Computed values

Compound & Case & Functional & Remark & ⁶⁷Zn quadrupolar coupling constant C_Q [MHz] & net unpaired spin inside the atomic Voronoi polyhedron [electrons] \\
\hline
wurtzite zinc oxide & pair made of a Na dopant on a Zn site and a Na dopant on a Zn site, charge -1, spin 1/2, about Cs symmetry, nucleus: Zn with 4 O at 1.94 to 1.98 Å, 1.98 Å from the atom with the most spin, mean of 2 alike & PBEsol on HSE06 geometries & another electronic state than HSE06's & 9.49 & 0.015 \\